Computed values

| compound | space group | system | functional | remark | result |
|---|---|---|---|---|---|
| trigonal ordered Mg$_{0.5}$Cd$_{0.5}$Te | P3m1, trigonal | - | r2SCAN | - | lowest ω$_{opt}$(Γ) (< 0 if imaginary) 34.71 cm⁻¹; average high-frequency dielectric constant 6.017; n$_∞$ (orientational average) 2.453 |
| trigonal ordered Mg$_{0.25}$Zn$_{0.75}$O | P3m1, trigonal | +1.5% uniaxial deformation along [0001] | PBEsol | - | lowest ω$_{opt}$(Γ) (< 0 if imaginary) 77.14 cm⁻¹ |
| ordered In$_{0.5}$Ga$_{0.5}$Se | - | two-dimensional (2D) nanosheet | LDA | - | lowest ω$_{opt}$(Γ) (< 0 if imaginary) 45.49 cm⁻¹ |
| rhombohedral Si$_7$C$_3$ | R3m, rhombohedral | - | MEAM (force field) | doubtful: it relaxed to a cell whose proportions differ from the given one's by over 8% | lowest ω$_{opt}$(Γ) (< 0 if imaginary) 114.9 cm⁻¹ |
| orthorhombic ordered W$_{0.5}$Mo$_{0.5}$Se$_2$ | Pmmn, orthorhombic | -4.5% uniaxial deformation along [001] | PBE+D3(BJ) | - | lowest ω$_{opt}$(Γ) (< 0 if imaginary) 27.72 cm⁻¹ |
| tetragonal ordered PbSe$_{0.5}$Te$_{0.5}$ | P4/mmm, tetragonal | uniaxially strained by +1.5% along [110], zero transverse strain | GFN1-xTB (tight binding) | - | lowest ω$_{opt}$(Γ) (< 0 if imaginary) -100.2 cm⁻¹ |
| hcp Co | - | under biaxial strain of -1.2% in the (0001) plane | PBEsol | - | lowest ω$_{opt}$(Γ) (< 0 if imaginary) 162.8 cm⁻¹ |
| trigonal LiCuFBr | P3m1, trigonal | - | PBEsol | - | lowest ω$_{opt}$(Γ) (< 0 if imaginary) -75.25 cm⁻¹ |